Compound	Symmetry	System	Functional	Remark	E_vac − EF [eV]
niobium nickel boride (NbNiB2)	Pnma	(001) slab, film thickness 4.1 Å	r2SCAN+rVV10	-	4.87
Au-Cu-Al compound Au6CuAl2	Fmmm	(001) slab, film thickness 6.2 Å	r2SCAN+SOC	-	4.77
Nb-Ru compound Nb2Ru	P-3m1	(11-20) slab, film thickness 6.7 Å	vdW-DF2	-	4.26
Y2ZnGa3	P3m1	(11-20) surface, 8.7 Å film	PBEsol	-	4.17
tungsten chromium boride (W3CrB4)	Imm2	(100) slab, film thickness 7.7 Å	v2-sregTM	-	4.72
La3Ni2Si3	Cmcm	(110) surface, 7.6 Å film	r2SCAN+rVV10	-	3.14
Mn4AlSnC2	P-6m2	(11-20) surface, 5.9 Å film	r2SCAN	not the ground state; doubtful	4.23
Sr-In compound SrIn5	Cmmm	(100) slab, film thickness 7.0 Å	PBEsol	-	3.56
CoPS	P21/c	(010) slab, film thickness 13.4 Å	LDA	-	5.19
LaRhPdIn2	P4/nmm	(100) surface, 4.5 Å film	PBEsol	-	3.54
gadolinium palladium antimonide (GdPdSb)	P63mc	(10-10) slab, film thickness 3.9 Å	PBEsol+U+SOC	-	4.47
Ti-Nb-Ru compound Ti3NbRu4	P4/mmm	(110) slab, film thickness 4.3 Å	r2SCAN	-	4.35
Al3B2As5	I-4m2	(100) slab, film thickness 5.6 Å	LDA	-	4.86
NbCo2Te3	P21/m	sheet, 2 layers	r2SCAN+rVV10	-	4.59
strontium palladium silver silicide (SrPdAgSi2)	I-4m2	(100) slab, film thickness 6.5 Å	PBEsol	-	3.90
Ca-Ag compound Ca2Ag	-	(10-10) film, t ≈ 7 Å, outermost Ca atoms replaced with La	SCAN+rVV10	-	2.86
ZrAgAl	P-62m	(10-10) surface, 11.7 Å film	PBEsol	-	3.79
Ag-In-Bi compound Ag2In3Bi	Fmm2	(110) slab, film thickness 7.4 Å	r2SCAN	-	3.87
strontium gallium phosphide (SrGaP)	Pnma	(100) slab, film thickness 10.8 Å	HSE06	doubtful: the run may have ended in a false, metastable or unconverged electronic or spin state	3.71
Hf-Au compound Hf3Au5	P4/mmm	(110) slab, film thickness 12.4 Å	PBEsol	-	4.51
indium aluminum antimonide (In2AlSb3)	Pmmn	(001) slab, film thickness 10.5 Å	HISS	-	4.40
D019 WIr3	P63/mmc	(10-10) slab, film thickness 19.0 Å	PBEsol	-	5.13
Mn-Pd compound Mn2Pd3	I4/mmm	(001) slab, film thickness 15.5 Å	HSE06	not the ground state	4.51
hafnium zirconium carbide (Hf4ZrC5)	I4/m	(110) slab, film thickness 15.5 Å	r2SCAN	-	3.82